Calculated properties

LAK on r²SCAN geometries gives an O atom (bonded to 1 In and 3 Zn at 1.94 to 2.15 Å) in amorphous In-Zn oxide (In:Zn = 1:3) (defect-free, quenched sample 4) (remark: such values missed their lab check; a learned potential made the glass) a C_Q (e²qQ/h) of ¹⁷O of -2.29 MHz.

r²SCAN-D4//ωB97X-D3(BJ) gives the gas-phase ion-pair formation e⁻ + SiH3(Me-amd) → SiH2(Me-amd)⁺ + H⁻ + e⁻ (Me-amd: N,N'-dimethylacetamidinato) (remark: not checked against measurements) a reaction threshold energy from thermochemistry at 0 K of 7.52 eV.